Calculated properties

Crystal	Symmetry	Case	Theory	Remark	Result	expt.
PdCo	P3m1	-	PBEsol+SOC	-	density of states within about 0.4 eV of the Fermi level 1.083 states/eV per atom; largest spin moment on one atom 1.970 μB; largest orbital moment on one atom, in size 0.109 μB	PdCo (phase not stated): ordered moment 2 μB (for Co, neutron diffraction)
Mn<sub>2</sub>AsSb(11-20) surface	P-6m2	3.7-Å-thick slab	HISS	-	density of states within about 0.2 eV of the Fermi level 0.285 states/eV per atom; largest spin moment on one atom 4.351 μB	-
InAgTeSe	I2<sub>1</sub>2<sub>1</sub>2<sub>1</sub>	-	DFT-LDA	-	elastic Debye temperature 164.0 K	-
OsTlOCl4	-	N substituting for O in a sheet, 1 in 4	MVS	-	density of states within about 0.4 eV of the Fermi level 0.452 states/eV per atom	-
lanthanum indium oxide (LaInO<sub>3</sub>)	P2<sub>1</sub>/m	(010) surface, 4.1-Å-thick slab	r²SCAN	-	calculated smallest direct gap 3.237 eV	-
Al<sub>3</sub>Cu<sub>7</sub>Ca<sub>2</sub>	P2/m	substitutional In on the Al site (next to 2 Al and 6 Cu), 1 out of 6	HSE	-	density of states within about 0.4 eV of the Fermi level 0.352 states/eV per atom	-
Au<sub>2</sub>YMg<sub>2</sub>	I4/mmm	-	TM	doubtful: it includes the strain energy of another functional's geometry	formation energy -0.51 eV/atom	-
chalcopyrite AgInSe2	I-42d	(110) surface, 4.3 Å film	DFT-LDA	-	ionization potential 6.00 eV	-